Simulation summary

compound	case	theory	maximum distance from O to its first-shell neighbors [Å]	change in cell volume [%]
monoclinic zirconium dioxide	at 6 GPa	GGA-PBEsol	2.200	-3.975